- θ-tantalum mononitride, (112̄0) surface, 8.8 Å slab: optB86b-vdW (remark: doubtful: it includes the strain energy of another functional's geometry) surface energy per unit area 3.6 J m-2
- cubic Ag₃Ca [Pm3̄m]: PBE (remark: doubtful) electronic density of states near the Fermi level (within about 0.4 eV) 0.448 states/eV per atom
- anti-CdCl2-type Cs2O [R-3m], (11-20) surface, 10.3 Å film: r2SCAN average nearest-neighbour interatomic distance 2.710 angstrom, slab thickness d between the centres of the outermost atoms 8.697 angstrom, shortest interatomic distance 2.601 angstrom
- gamma-gallium(II) selenide: PBE+D3(BJ) ΔHf -0.6 eV/atom; vs experiment: GaSe (phase not stated): formation enthalpy -38 kcal/mol, or -0.824 eV/atom (298 K)
- A15 V3Ir [Pm-3n]: LAK electronic density of states near the Fermi level (within about 0.4 eV) 0.657 states/eV per atom
- CuPt-ordered Ga2AsSb [R3m], (11-20) surface, 6.3 Å film: r2SCAN EA 4.8 eV
- Cd4ZnS3Se2 [R3m], Al substituting for Cd (site 2 of 4), 8.33% Al: WC (remark: doubtful) net spin magnetic moment per cell 0.368 μB, largest atomic spin magnetic moment 0.027 μB
- rutile VO2 [P42/mnm], (100) surface, 11.3 Å film: r2SCAN (remark: doubtful: it includes the strain energy of another functional's geometry) surface energy per unit area 0.7 J m-2
- trigonal ZnCuO₂ [P3m1], substitutional P impurity at the O site (next to 3 Cu and 1 Zn), substitution level 1/18: PBEsol electronic density of states near the Fermi level (within about 0.4 eV) 0.637 states/eV per atom
- AgCuAl2 [P-6m2], (11-20) surface, 4.3 Å film: PBE electron work function 4.4 eV
- wurtzite indium(III) phosphide [P6₃mc], (101̄0) surface, 10.8 Å slab: PBEsol EA 4.1 eV; vs experiment: InP (zincblende, F-43m): electron affinity 4.35 eV (300 K)
- murashkoite (iron monophosphide), (100) surface, 10.2 Å slab: r2SCAN (remark: not the ground state) total magnetic moment per atom 0.6 μB per atom
- tetragonal CuO (copper(II) oxide) [P4₂/mmc], (101) surface, 10.1 Å slab: PBEsol average nearest-neighbour interatomic distance 1.874 angstrom, slab thickness d between the centres of the outermost atoms 8.584 angstrom, shortest interatomic distance 1.822 angstrom
- SnGe3 [Pmn21], As substituting for Sn (site 1 of 2), 1 in 8: PBEsol ΔE_sub 0.3 eV
- tetragonal MgKAs [P4/nmm], (100) surface, 9.2 Å slab: RPBE theoretical bandgap energy 1.1 eV
- hexagonal TaGe₂ (tantalum digermanide) [P6₂22], (0001) surface, 9.0 Å slab: rev-vdW-DF2 (remark: doubtful: it includes the strain energy of another functional's geometry) surface energy per unit area 2.0 J m-2
- CrB-type strontium monosilicide: PBE+D3(BJ) (remark: doubtful) mean magnitude of the group velocity on the Fermi surface 3.767 10⁵ m/s
- In₅AlTe₃Se₃, free-standing 2D crystal: LDA (remark: doubtful: it includes the strain energy of another functional's geometry) ΔHf -0.3 eV/atom
- tetragonal CuBrI [P4̄m2], substitutional S impurity at the Br site, substitution level 1/8: PBE+D3(BJ) electronic density of states near the Fermi level (within about 0.4 eV) 0.963 states/eV per atom
- rhombohedral GeSb₂Se₂Te₂ [R3m], free-standing 2D crystal, N = 2 layers: PBE (remark: doubtful) EA 4.3 eV
- 1T-iron(II) chloride, free-standing 2D crystal, N = 3 layers: LDA theoretical bandgap energy 0.0 eV
- AlInO3 [R3c]: PBE (remark: doubtful: it includes the strain energy of another functional's geometry) ΔHf -2.2 eV/atom
- RuP (ruthenium monophosphide), (100) thin film, thickness ≈ 8 Å, As substituted for the outermost P: PBE theoretical bandgap energy 0.0 eV
- pyrite-type iron ditelluride [Pa3̄]: PET-OMat-S (machine-learned potential) ΔHf -0.1 eV/atom; vs experiment: FeTe2 (ε, Pnnm): formation enthalpy -17.3 kcal/mol (298 K)
- NbC (niobium monocarbide), (001) thin film, film thickness ~11 Å: PBE unit-cell parameter a 3.165 angstrom, average nearest-neighbour interatomic distance 2.185 angstrom, thickness between the outermost atoms 9.069 angstrom
- orthorhombic NbTi₂N₃ [Immm], (001) surface, 4.5 Å slab: PBE electronic density of states near the Fermi level (within about 0.2 eV) 0.573 states/eV per atom
- tetragonal AlScN₂ [P4/mmm], (110) surface, 6.5 Å slab: HSEsol theoretical bandgap energy 2.3 eV
- orthorhombic NbTiSi₄ [F222]: PET-OMAD-S (machine-learned potential) volume 14 Å3/atom
- trigonal GaInAsSb [P3m1], (112̄0) surface, 8.6 Å slab: MACE-MPA-0 (machine-learned potential) surface energy per unit area 0.3 J m-2
- ZnS (zinc sulphide), (110) thin film, thickness ≈ 10 Å, O substituted for the outermost S: PBEsol EA 4.3 eV
- orthorhombic ZnCdSiO₄ [I2₁2₁2₁], substitutional P impurity at the O site (site 2 of 2), substitution level 1/16: PBEsol+D3(BJ) (remark: doubtful: it includes the strain energy of another functional's geometry) ΔE_sub 5.3 eV
- orthorhombic WHfO₄ [Cmmm], (010) surface, 13.9 Å slab: r2SCAN+rVV10 electron work function 3.3 eV